Calculated properties

Within HSE, monoclinic Sc5SbTe5 [C2/m] is found to have a theoretical bandgap of 0.00 eV.
monoclinic La3Zn4Ga2 [C2/m] was studied in r²SCAN, where its theoretical bandgap equals 0.00 eV.
Within HSE, triclinic TlCdCo2Br8 [P-1] is found to have a theoretical bandgap of 0.46 eV.
Within HSE, monoclinic CsYSiS4 [P21] is found to have a theoretical bandgap of 3.91 eV. As measured, CsYSiS4 (orthorhombic) has a band gap of 3.8 eV.
monoclinic CsTlGeSeS2 [C2/m] was studied in HSE, where its theoretical bandgap equals 2.48 eV.
tetragonal NiPt5 [P4/mmm] was studied in HSE, where its theoretical bandgap equals 0.00 eV.
Within HSE, monoclinic La2OSe2 [P21/c] is found to have a theoretical bandgap of 2.97 eV.
orthorhombic U2TiS5 [Pnma] was studied in r²SCAN, where its theoretical bandgap equals 0.00 eV.
Within HSE, tetragonal TbTmCu2O2Se2 [P4mm] (remark: 4f levels left out) is found to have a theoretical bandgap of 2.35 eV.
Within r²SCAN, ZrRh2 [Pnma] is found to have a theoretical bandgap of 0.00 eV.
KRhP4O12 [C2/m] was studied in HSE, where its theoretical bandgap equals 4.06 eV.
FrNa4Hg3F12 [Im-3] was studied in r²SCAN, where its theoretical bandgap equals 0.00 eV.
Within GW (G0W0@r2SCAN), monoclinic ZrSeS2 [P21/m] is found to have a theoretical bandgap of 1.59 eV.
monoclinic FePdBr5 [C2/c] was studied in HSE, where its theoretical bandgap equals 1.52 eV.
Within HSE, trigonal PuAgZnAs2 [P3m1] is found to have a theoretical bandgap of 0.00 eV.
orthorhombic CsTlAg2Cl4 [I222] was studied in HSE, where its theoretical bandgap equals 3.34 eV.